First-principles data

Task: estimate the DFT (PBEsol) result for Be₂Cu in No. 227.
Answer: density of states within about 0.4 eV of the Fermi level 0.163 states/eV per atom

Task: estimate the DFT (PBEsol) result for NiSi in No. 59 (under +0.75% of biaxial strain in the (001) plane).
Answer: density of states within about 0.4 eV of the Fermi level 0.284 states/eV per atom

Task: estimate the DFT-LDA result for a substitutional Ga impurity at the Si site (GaSi) in PbSiGe₂ in No. 115 (25% Ga).
Answer: density of states within about 0.4 eV of the Fermi level 0.223 states/eV per atom

Task: estimate the r2SCAN meta-GGA result for Fe3NiAs2 in Pmn21.
Answer: density of states within about 0.4 eV of the Fermi level 0.712 states/eV per atom, spin polarisation near the Fermi level -31.67 % and largest spin moment on one atom 2.600 μB

Task: estimate the DFT-LDA result for B2 RuAl.
Answer: density of states within about 0.4 eV of the Fermi level 0.726 states/eV per atom

Q: What does r2SCAN meta-GGA give for a neutral Ni vacancy (VNi) (6-fold site) in CaCu5-type LaNi₅ (36-atom cell)?
A: The density of states within about 0.4 eV of the Fermi level is 0.855 states/eV per atom, the spin polarisation near the Fermi level is -53.67 %, the net spin moment of the cell is 10.25 μB and the largest spin moment on one atom is 0.495 μB.

Q: What does WC give for BaZn2P2 in I4/mmm?
A: The density of states within about 0.4 eV of the Fermi level is 0.101 states/eV per atom.

Q: What does DFT (PBEsol) give for Pt₂Pd₂GeSi₃ in No. 6 (under -1.6% of biaxial strain in the (001) plane (on the ordered crystal's own axes))?
A: The density of states within about 0.4 eV of the Fermi level is 0.285 states/eV per atom.

Task: estimate the DFT (PBEsol) result for Cu substituting for Ru (site 2 of 2) in NbRu3 in P4/mmm (under -1.6% of biaxial strain in the (001) plane, 1 in 24).
Answer: density of states within about 0.4 eV of the Fermi level 1.012 states/eV per atom

Q: What does DFT (PBEsol) give for a substitutional N impurity at the C site (NC) (next to 2 Hf and 4 Ta) in HfTaC₂ in No. 123 (25% N)?
A: The density of states within about 0.4 eV of the Fermi level is 0.287 states/eV per atom.

Q: What does DFT (PBEsol) give for a substitutional C impurity at the N site (CN) (site 1 of 6) in HfZrN₂ in No. 6 (1 in 12)?
A: The density of states within about 0.4 eV of the Fermi level is 0.295 states/eV per atom.

Task: estimate the r2SCAN meta-GGA result for TaNb₂N₃ in No. 187 (under +1.5% of biaxial strain in the (0001) plane).
Answer: density of states within about 0.4 eV of the Fermi level 0.112 states/eV per atom